Task: estimate the ωB97X-D3(BJ) result for the precursor complex in the gas-phase ligand metathesis of TiH₃Br with BH₃ giving TiH₄ and BH₂Br (2S+1 = 1).
Answer: r_Ti–Br (bond cleaved in the reaction) 2.33 Å, Mayer bond order of the Ti–Br bond broken in the reaction 1.14, r_B–H (bond cleaved in the reaction) 1.27 Å, Mayer bond order of the B–H bond broken in the reaction 0.67, d(Ti–H) for the bond formed by the reaction 1.91 Å and titanium-hydrogen bond order from Mayer analysis for the bond that the reaction forms 0.30